With PBEsol, we obtain for Ga2SSe2 [I41md, tetragonal] a compression modulus of 27 GPa.

With DD-RSH-CAM, we obtain for γ-indium monoselenide (strained +1.12% in shear between [1-100] and [11-20]) a calculated band-gap energy of 1.49 eV. As measured, unstrained InSe (γ, R3m) has a band gap of 1.29 eV.

With HSE03, we obtain for NbV2Al [I4/mmm, tetragonal] a cell volume per atom of 15.0 Å3/atom.

Calculations on AsSeCl [C2/m, monoclinic] (at 3 gigapascals) with DD-PBE0 yield a calculated minimum direct energy gap of 1.817 eV.

Calculations on TaNb2C3 [P-6m2, hexagonal] with PBEsol yield a stiffness matrix element C33 of 737.1 GPa, a stiffness matrix element C44 of 58.39 GPa, a Hill-averaged Poisson ratio of 0.324, a longitudinal wave velocity of the polycrystalline aggregate of 6.775 km s⁻¹, a transverse wave speed cT in a polycrystalline solid of 3.458 km s⁻¹ and a ΘD (elastic) of 513.6 K.

Calculations on WTeCl4 [P-1, triclinic] with rVV10 yield a compression modulus of 14 GPa.

With PBEsol, we obtain for TiNb5Al2C4 [P3m1, trigonal] a cell volume per atom of 13.1 Å3/atom.

Calculations on TiCu2Pd [P4/mmm, tetragonal] with PBEsol (remark: doubtful: the cell and its end members may not have kept one structure) yield a ΔE_mix vs. Pm-3m TiPd3 and Pm-3m TiCu3 of 20.66 meV per atom.

With TM, we obtain for Ta2NbAsN2 [Amm2, orthorhombic] a cell volume per atom of 12.8 Å3/atom.

Calculations on RbNaZnF6 [P312, trigonal] with PET-MAD-S 1.6 (machine-learned potential) yield a stiffness matrix element C44 of 11.44 GPa, a Hill-averaged Poisson ratio of 0.337, a longitudinal wave velocity of the polycrystalline aggregate of 3.338 km s⁻¹, a transverse wave speed cT in a polycrystalline solid of 1.653 km s⁻¹ and a ΘD (elastic) of 212.3 K.

With SevenNet-l3i5 (machine-learned potential), we obtain for K4AgCl5 [R-3m, rhombohedral] a cell volume per atom of 29.9 Å3/atom.

With TM, we obtain for Ag2AsOF5 [Imm2, orthorhombic] an electron effective mass of 0.50 m_e.